First-principles data

r2SCAN predicts that monoclinic Ba2SrNbO6 (space group #14) has a mean Bader charge (Ba) of 1.59 e, a mean Bader charge (Sr) of 1.59 e, a mean Bader charge (Nb) of 2.86 e and a mean Bader charge (O) of -1.27 e.

r2SCAN gives monoclinic Sr4Ag2Au5 (space group #10) a mean Bader charge (Sr) of 1.43 e, a mean Bader charge (Ag) of -0.54 e and a mean Bader charge (Au) of -0.92 e.

r2SCAN gives hexagonal LaRhS (space group #187) a mean Bader charge (La) of 1.60 e, a mean Bader charge (Rh) of -0.58 e and a mean Bader charge (S) of -1.02 e.

r2SCAN+rVV10 gives C2H8N6NiS2 (space group P21/c) a mean Bader charge (Ni) of 0.71 e, a mean Bader charge (C) of 1.13 e, a mean Bader charge (N) of -1.00 e, a mean Bader charge (H) of 0.45 e and a mean Bader charge (S) of -0.29 e.

r2SCAN predicts that monoclinic CaMg3Ga2 (space group #12) has a mean Bader charge (Ca) of 1.38 e, a mean Bader charge (Mg) of 1.32 e and a mean Bader charge (Ga) of -2.67 e.

r2SCAN gives orthorhombic LaRh3Sb (space group #74) a mean Bader charge (La) of 1.48 e, a mean Bader charge (Rh) of -0.53 e and a mean Bader charge (Sb) of 0.11 e.

r2SCAN+U predicts that orthorhombic Na2TlCrF8 (space group #65) has a mean Bader charge (Na) of 0.91 e, a mean Bader charge (Tl) of 1.93 e, a mean Bader charge (Cr) of 2.07 e and a mean Bader charge (F) of -0.73 e.

r2SCAN+rVV10 gives SrCa2Se3 (space group P-3m1) a mean Bader charge (Sr) of 1.49 e, a mean Bader charge (Ca) of 1.51 e and a mean Bader charge (Se) of -1.50 e.

r2SCAN+rVV10 predicts that monoclinic C10H9BrO3 (space group #4) has a mean Bader charge (C) of 0.29 e, a mean Bader charge (H) of 0.08 e, a mean Bader charge (O) of -1.16 e and a mean Bader charge (Br) of -0.06 e.

r2SCAN predicts that Sr6RhAg (space group P-31c) has a mean Bader charge (Sr) of 0.90 e, a mean Bader charge (Rh) of -3.15 e and a mean Bader charge (Ag) of -2.26 e.

r2SCAN predicts that Sc5Ir2In4 (space group Pbam) has a mean Bader charge (Sc) of 1.49 e, a mean Bader charge (Ir) of -2.00 e and a mean Bader charge (In) of -0.86 e.

r2SCAN+rVV10 gives monoclinic MgSb2F12 (magnesium hexafluoroantimonate) (space group #5) a mean Bader charge (Mg) of 1.81 e, a mean Bader charge (Sb) of 3.40 e and a mean Bader charge (F) of -0.72 e.

r2SCAN predicts that Sr2Zn(BO3)2 (space group C2/m) has a mean Bader charge (Sr) of 1.64 e, a mean Bader charge (Zn) of 1.41 e, a mean Bader charge (B) of 2.39 e and a mean Bader charge (O) of -1.58 e.

r2SCAN predicts that Ca2MnAu4Ga3 (space group P-4m2) has a mean Bader charge (Ca) of 1.46 e, a mean Bader charge (Mn) of 0.76 e, a mean Bader charge (Au) of -1.15 e and a mean Bader charge (Ga) of 0.31 e.

r2SCAN gives trigonal Nb10Ge6P (space group #162) a mean Bader charge (Nb) of 0.87 e, a mean Bader charge (Ge) of -1.21 e and a mean Bader charge (P) of -1.48 e.

r2SCAN predicts that monoclinic CuHg2F8 (space group #12) has a mean Bader charge (Cu) of 1.79 e, a mean Bader charge (Hg) of 1.51 e and a mean Bader charge (F) of -0.60 e.

r2SCAN predicts that monoclinic Ca8PtAg2 (space group #8) has a mean Bader charge (Ca) of 1.08 e, a mean Bader charge (Pt) of -3.27 e and a mean Bader charge (Ag) of -2.68 e.

r2SCAN predicts that orthorhombic Y6RhIr5 (space group #65) has a mean Bader charge (Y) of 1.68 e, a mean Bader charge (Rh) of -1.34 e and a mean Bader charge (Ir) of -1.75 e.

r2SCAN predicts that CaTiPt2Al (space group I-4m2) has a mean Bader charge (Ca) of 1.44 e, a mean Bader charge (Ti) of 1.45 e, a mean Bader charge (Pt) of -2.35 e and a mean Bader charge (Al) of 1.82 e.

r2SCAN gives α-zinc phosphate (space group #15) a mean Bader charge (Zn) of 1.42 e, a mean Bader charge (P) of 3.88 e and a mean Bader charge (O) of -1.50 e.

r2SCAN gives La3AuIn3Ge2 (space group P-62m) a mean Bader charge (La) of 1.39 e, a mean Bader charge (Au) of -1.29 e, a mean Bader charge (In) of -0.09 e and a mean Bader charge (Ge) of -1.31 e.

r2SCAN+rVV10 predicts that monoclinic RbLiBaCl4 (space group #11) has a mean Bader charge (Rb) of 0.86 e, a mean Bader charge (Li) of 0.89 e, a mean Bader charge (Ba) of 1.63 e and a mean Bader charge (Cl) of -0.84 e.

r2SCAN predicts that tetragonal SmCo2B2 (space group #139) has a mean Bader charge (Sm) of 1.61 e, a mean Bader charge (Co) of -0.19 e and a mean Bader charge (B) of -0.62 e.

r2SCAN+U+rVV10 gives Rb4FeSbCl12 (space group P4/mmm) a mean Bader charge (Rb) of 0.88 e, a mean Bader charge (Fe) of 1.69 e, a mean Bader charge (Sb) of 2.34 e and a mean Bader charge (Cl) of -0.63 e.